Simulation summary

| Compound | Space group | System | Functional | Remark | Result |
|---|---|---|---|---|---|
| wurtzite AlN | P63mc | interstitial N, charge +1, Cs symmetry | RPBE at r²SCAN's lattice | - | bond length N-N (at the defect) 1.283 Å |
| a-GaZnO (Ga:Zn = 1:5) | - | Zn atom (neighbours O at 1.88, 1.91 and 1.96 Å; nearest metal Zn at 2.99 Å; 2.03 Å from the defect) at an O vacancy (charge +1; the missing O was bonded to 1 Ga and 2 Zn; nearest metals Ga at 1.7 Å, Zn at 1.9 Å, Zn at 2.0 Å, Ga at 3.1 Å and Zn at 3.2 Å) | LAK on r²SCAN geometries | a learned potential made the glass; this form is never the stable one in HSE06 | net s spin on the atom (in its PAW sphere) 0.001 electrons; net p spin on the atom (in its PAW sphere) 0.014 electrons; net d spin on the atom (in its PAW sphere) 0.016 electrons |
| gas-phase dissociation ZrCp(OH)⁻ → Zr(OH)⁻ + Cp | - | - | ωB97M-V//ωB97X-D3(BJ) | not checked against measurements; a ground state's spin is unsure | dissociation energy at 0 K 4.24 eV |
| β-Si<sub>3</sub>N<sub>4</sub> | - | Sb substituting for Si, +1 charge state, excluding phonon scattering by free carriers, isotropic average | PBEsol (partly with r²SCAN force constants) + T-matrix and Boltzmann transport | the same calculation in r2SCAN missed its lab check on dopants that give free carriers; the defect's scattering is probably a little low; may not be converged in the phonon mesh; rough, as it's largely extrapolated to long waves; this method makes the pure crystal's conductivity far too high | lattice thermal conductivity at 300 K (1e21 defects/cm³) 20.3 W/(m K) |
| the aqueous reaction CH3C(O)OOH + Si(OH)3(SnH3) → CH3COOH + Si(OH)3(OSnH3) | - | undissociated molecules at 1 mol/L in pure water, no explicit solvent | DLPNO-CCSD(T)/CBS//B3LYP-D4 plus ωB97M-V/SMD solvation | checked against only a few measurements | Gibbs energy of reaction at 25 °C -483.3 kJ/mol |
| 4H-SiC | - | Cl substituting for C paired with the H interstitial, 4H polytype, charge -1, spin 1/2, on the hexagonal site of C, about C1 symmetry, nucleus: Si with 3 C at 1.83 to 1.84 Å, 1 Cl at 2.47 Å and 2 Si at 2.64 Å, with the most spin | PBEsol on HSE06 geometries | the isotropic part lacks core polarization | isotropic ²⁹Si hyperfine coupling a -73.5 MHz; axial ²⁹Si hyperfine coupling b (A∥ = a + 2b) -34.0 MHz |
| clean Si(001)-(2×1) surface | - | gain peak (mostly the symmetric B-H stretch of BH2 bonded to two Ge) in the infrared difference spectrum (after less before, reacting groups only, field normal to the surface, 20 cm-1 line width) of the step BH3(g) → BH2* + H* (at the two atoms of one dimer (bare Ge and bare Ge)), A<sub>cell</sub> = 2.4 nm² | r²SCAN+rVV10 | not checked against measurements; this method's intensities are noisy on Si and Ge, and weak ones by twofold or more; the product may have lower forms | infrared intensity gained (per cell, as that of one line of the same height) 19 km/mol |
| the gas-phase dissociative ionization e⁻ + BH2F → BHF + H⁺ + 2 e⁻ | - | - | r²SCAN-D4//ωB97X-D3(BJ) | not checked against measurements | thermochemical threshold energy at 0 K 17.84 eV |
| polar Pca2₁ ZrO<sub>2</sub> containing Yb on 6.25% of cation sites together with compensating O-site vacancies on 1.56% of O sites | - | zero external stress, single Zr<sub>30</sub>Yb<sub>2</sub>O<sub>63</sub> SQS cell, concerted ferroelectric switching by O migration across the cation layers via Pbcm | GGA-PBEsol | not checked against measurements | switching barrier 138.6 meV per formula unit; energy of the reversed state relative to the start, with the dopants left in place 2.0 meV per formula unit; spontaneous polarization (half the charge switched along c) 66.3 μC/cm² |
| water attack on the SiN_x model cluster Si(NH<sub>2</sub>)<sub>2</sub>(OH)-NHSiH<sub>3</sub> in the aqueous phase with rupture of the Si–N bond | - | microsolvated by 3 additional waters, in pure water, associative channel | ωB97M-V/SMD//B3LYP-D4 | this method missed its lab check | electronic energy of the third intermediate relative to the separated reactants (adduct) -35.3 kJ/mol; electronic energy of the fourth transition state relative to the separated reactants (H transfer) -26.5 kJ/mol; electronic energy of the fourth intermediate relative to the separated reactants (adduct) -44.8 kJ/mol; electronic energy of the fifth transition state relative to the separated reactants (Si-N breaks) -38.7 kJ/mol; electronic energy of the product complex relative to the separated reactants -97.2 kJ/mol |
| InGaZnO<sub>4</sub> (amorphous, low density, 5.24 g/cm³) | - | O atom (bonded to 2 In and 1 Ga; 2.99 Å from the defect) at interstitial H (charge -1; as a hydroxyl; nearest metals Ga at 2.3 Å, Zn at 2.6 Å, Ga at 2.7 Å, Ga at 3.0 Å and In at 3.6 Å) | HSE06 on r²SCAN geometries | such values missed their lab check; a learned potential made the glass; metals trap two of the electrons, and in HSE06 such forms are almost never as stable as charge +1 | quadrupole coupling C_Q of ¹⁷O 4.57 MHz |
| gas-phase DEA reaction AlHBr + e⁻ → AlBr + H⁻ | - | - | PBE0-D3(BJ)//ωB97X-D3(BJ) | not checked against measurements | thermochemical threshold energy at 0 K 0.97 eV |